DFT-HSE06 gives Ag3PO4 (space group P-43n) a computed direct band gap of 1.92 eV.
DFT-r2SCAN gives ZrFe5Si3 (space group P63/m, no. 176) a density ρ of 6.44 g/cc, an energy above the convex hull of competing phases of 69 meV per atom, a cohesive energy Ec of 5.12 eV per atom and a N(EF) of 0.53 per eV per atom.
r2SCAN+rVV10 gives a neutral missing Cu atom (V_{Cu}) in Cu2SnTe3 (space group Imm2, no. 44) (Cu-rich) a ΔEf of 0.17 eV.
DFT-r2SCAN predicts that InGa3N4 (space group Cm) has a mean atomic volume of 12.4 A^3/atom.
DFT-r2SCAN gives Na4Sn2Si3O12 (space group R-3c, no. 167) a magnetic moment of 0.00 μB per atom.
As measured, BaF2 (phase not stated) has a surface energy of 0.28 J/m² (78 K). DFT-r2SCAN predicts that a (10-10) slab of Ni2In-type BaF2 (remark: perhaps lowered by a distortion) has a surface energy per unit area of 0.39 J m-2.
HSE06+D3 gives Na2Mo3Te3O16 (space group C2, no. 5) a magnetic moment of 0.00 μB per atom.
r2SCAN+rVV10 predicts that K2MgTe2 (space group Ibam, no. 72) has a density ρ of 3.22 g/cc, an energy above the convex hull of competing phases of -24 meV per atom and a cohesive energy Ec of 2.97 eV per atom.
DFT-HSE06 predicts that SmCuS2 (space group P3m1) (remark: 4f levels left out) has a computed direct band gap of 2.90 eV and a computed Eg^SOC of 2.32 eV.
DFT-r2SCAN gives a (0 0 1) slab of ordoñezite (ZnSb2O6) a surface energy per unit area of 1.76 J m-2.
DFT-r2SCAN gives LuGa2 (space group Cmmm, no. 65) a mean atomic volume of 19.4 A^3/atom.
DFT-r2SCAN predicts that a (1 1 0) slab of Mn6AlSi (space group P4/mmm, no. 123) has a surface energy per unit area of 2.07 J m-2.